rSCAN run on Be3CS (P3m1), neutral O interstitial, under -1.2% of biaxial strain in the (0001) plane (on the ordered crystal's own axes), 35-atom cell, from the pure elements (remark: doubtful: it includes the strain energy of another functional's geometry) finished: E_form = -1.29 eV
PBEsol run on Mn₃SeTe₂ (P3̄m1, No. 164), neutral Te on the Se site, 24-atom supercell, elemental reference states finished: E_form = 0.72 eV
r²SCAN+rVV10 run on hcp Ag (P63/mmc), neutral Ag interstitial, 36-atom cell, from the pure elements (remark: doubtful: it includes the strain energy of another functional's geometry) finished: E_form = 4.15 eV
PET-OMat-S (machine-learned potential) run on HfTe2, neutral Hf vacancy in a sheet, 36-atom cell, Hf-rich finished: E_form = 4.25 eV
PBE+D3(BJ) run on TiPtSe4 (P-3m1), neutral Se vacancy (next to 3 Pt), 24-atom cell, from the pure elements finished: E_form = 1.93 eV
PET-OMAD-S (machine-learned potential) run on ordered Sr₀.₂₅Ca₀.₇₅Mg₂ (P3m1, No. 156), neutral vacant Mg site (site 4 of 4), 36-atom supercell, elemental reference states finished: E_form = 0.98 eV
LDA run on Al2NP (R3m), neutral Al vacancy (4-fold site), 28-atom cell, from the pure elements finished: E_form = 1.70 eV
PET-OMat-S (machine-learned potential) run on zinc-blende AlP (F4̄3m, No. 216), neutral interstitial Cu atom, in the phosphorus-rich limit, using a cell of 54 atoms finished: E_form = 1.08 eV
SevenNet-0 (machine-learned potential) run on covellite CuS, neutral vacant S site (5-fold site), in the sulfur-rich limit, using a cell of 36 atoms finished: E_form = 2.36 eV
PBE run on As4P3Br3, neutral P vacancy (site 2 of 3) in a sheet, 30-atom cell, from the pure elements (remark: doubtful) finished: E_form = -0.08 eV
PBEsol run on InAl3C3 (P-6m2), neutral Al interstitial, 28-atom cell, from the pure elements finished: E_form = -1.01 eV
LDA run on cristobalite-type BAsO₄ (I4̄, No. 82), neutral B on the As site, 30-atom supercell, elemental reference states (remark: doubtful: it includes the strain energy of another functional's geometry) finished: E_form = -0.06 eV
PET-OMat-S (machine-learned potential) run on B2 AuLu (Pm3̄m, No. 221), neutral Lu on the Au site, in the gold-rich limit, using a cell of 32 atoms finished: E_form = 4.17 eV
PBE+D3(BJ) run on NbWS4 (P-6m2), neutral H interstitial, 24-atom cell, from the pure elements finished: E_form = -0.44 eV
PET-OMat-S (machine-learned potential) run on NbW2S3Se3, neutral W vacancy (site 2 of 2) in a sheet, 27-atom cell, from the pure elements finished: E_form = 5.40 eV
SevenNet-l3i5 (machine-learned potential) run on Al₂Ga₃As₂Sb₃ (Cm, No. 8), neutral Ga on the Al site, 30-atom supercell, elemental reference states finished: E_form = 0.13 eV
PET-OMAD-S (machine-learned potential) run on bcc W, neutral W self-interstitial, 32-atom supercell, elemental reference states finished: E_form = 12.40 eV
PBE+D3(BJ) run on Mo₂W₂SSe₇ (P3m1, No. 156), neutral vacant Se site (site 4 of 7), 36-atom supercell, elemental reference states finished: E_form = 3.07 eV
r2SCAN run on ordered Ta₀.₅Nb₀.₅C (P6̄m2, No. 187), neutral vacant C site (next to 2 Nb and 3 Ta), 32-atom supercell, elemental reference states (remark: doubtful) finished: E_form = 1.98 eV
LDA run on MgSc2Ga2 (P4/mbm), neutral Ga interstitial, 30-atom cell, from the pure elements (remark: doubtful: it includes the strain energy of another functional's geometry) finished: E_form = 0.40 eV
PBEsol run on tetragonal TiPbO₃ (P4mm, No. 99), neutral vacant O site (next to 2 Ti), 30-atom supercell, elemental reference states finished: E_form = 4.95 eV
SevenNet-l3i5 (machine-learned potential) run on TiHf₃C₂N₂ (R3m, No. 160), neutral vacant Hf site (site 3 of 3), 32-atom supercell, elemental reference states finished: E_form = 5.44 eV
r2SCAN run on AlGa₅Ru₆ (Pmmm, No. 47), neutral vacant Ru site (next to 8 Ga), 24-atom supercell, elemental reference states finished: E_form = 0.53 eV
rev-vdW-DF2 run on ordered Hf₀.₅Zr₀.₅O₂ (P4̄m2, No. 115), neutral Zr self-interstitial, 24-atom supercell, elemental reference states (remark: doubtful: it includes the strain energy of another functional's geometry) finished: E_form = 3.65 eV